Computed values

cubic V (vanadium metal) (space group Pm-3n), (001) slab, 6.5 Å thin film
functional: PBEsol
density of states within about 0.2 eV of the Fermi level: 1.606 states/eV per atom

monoclinic Mg₂La₃In₄(001) surface (space group C2/m), 17.2 Å thin film
functional: r2SCAN
density of states within about 0.2 eV of the Fermi level: 0.609 states/eV per atom

tetragonal Mg₂LaPd₂(100) surface (space group I4/mmm), 6.2 Å thin film
functional: r2SCAN
remark: doubtful
density of states within about 0.2 eV of the Fermi level: 0.336 states/eV per atom

orthorhombic TaW₅Mo₆(001) surface (space group Immm), 13.4 Å thin film
functional: PBEsol
density of states within about 0.2 eV of the Fermi level: 0.639 states/eV per atom

orthorhombic CsK₂Au₂(100) surface (space group Cmc2₁), 5.1 Å thin film
functional: PBEsol
density of states within about 0.2 eV of the Fermi level: 0.663 states/eV per atom

cubic AgTeF₆(001) surface (space group Fm-3m), 8.6 Å thin film
functional: r2SCAN
density of states within about 0.2 eV of the Fermi level: 0.296 states/eV per atom

tetragonal CaTi₂Ga₄ (space group I4/mmm)
functional: PBEsol
density of states within about 0.2 eV of the Fermi level: 0.770 states/eV per atom
shear modulus (Hill average): 54.00 GPa
Young's modulus (Hill average): 134.9 GPa
elastic constant C11: 148.6 GPa
elastic constant C12: 69.14 GPa
elastic constant C13: 66.21 GPa

monoclinic Ti₂Nb₃N₅ (space group C2/m)
functional: PBEsol
density of states within about 0.2 eV of the Fermi level: 0.440 states/eV per atom

monoclinic TlFeS₂(100) surface (space group C2/m), 10.1 Å thin film
functional: PBEsol
remark: not the ground state; doubtful
density of states within about 0.2 eV of the Fermi level: 0.710 states/eV per atom

tetragonal Mg₃Sc₄Al(110) surface (space group P4/mmm), 7.4 Å thin film
functional: vdW-DF2
density of states within about 0.2 eV of the Fermi level: 1.354 states/eV per atom

Sr2Pd4P3 (space group I-4m2), (100) surface, 8.4 Å film
functional: PBEsol
density of states within about 0.2 eV of the Fermi level: 0.455 states/eV per atom

Co2AgCu (space group R3m), (11-20) surface, 3.9 Å film
functional: HSE06
remark: doubtful: the run may have ended in a false, metastable or unconverged electronic or spin state
density of states within about 0.2 eV of the Fermi level: 0.255 states/eV per atom
spin polarisation near the Fermi level: -0.72 %
largest spin moment on one atom: 2.219 μB

rhombohedral WPd₄(10-11) surface (space group R-3m), 9.5 Å thin film
functional: HSE12s
density of states within about 0.2 eV of the Fermi level: 0.875 states/eV per atom

Mg5Pd4In4 (space group I4/m), (110) surface, 8.6 Å film
functional: HSE06
remark: doubtful
density of states within about 0.2 eV of the Fermi level: 0.304 states/eV per atom

tetragonal LaAgCuGe₂(100) surface (space group I-4m2), 4.3 Å thin film
functional: r2SCAN
density of states within about 0.2 eV of the Fermi level: 0.425 states/eV per atom

rhombohedral SrNiGe₂(11-20) surface (space group R-3m), 6.0 Å thin film
functional: HSE06
remark: doubtful
density of states within about 0.2 eV of the Fermi level: 0.314 states/eV per atom